Computed values

Q: What does rev-vdW-DF2 give for the Cl adatom on freestanding 1L-MoS2 (2H, biaxial strain ε = +4%) (remark: not checked against measurements)?
A: The binding energy of the free neutral atom to the sheet (positive if bound) is 1.02 eV.